Computed values

Calculations on an O vacancy with one H 2.2 Å away (charge 0; as H on metal; the missing O was bonded to 2 In and 1 Ga; the metals nearest to the vacant site are Ga at 1.7 Å, In at 2.0 Å, In at 2.4 Å, Ga at 3.4 Å and Zn at 3.5 Å) in amorphous indium gallium zinc oxide with an atomic ratio of In:Ga:Zn = 3:1:2 with HSE06 on r²SCAN geometries (remark: not checked against measurements; a learned potential made the glass; this form is never the stable one in HSE06) yield a standard deviation of the full EPR spectrum due to In, Ga and H hyperfine splittings of 100.4 mT, a second-moment width √M2 of the full In, Ga and H ESR hyperfine envelope omitting the nucleus with the largest share of M2 of 41.5 mT and a spin participation ratio (as a fraction of a cell of about 170 atoms) of 0.034.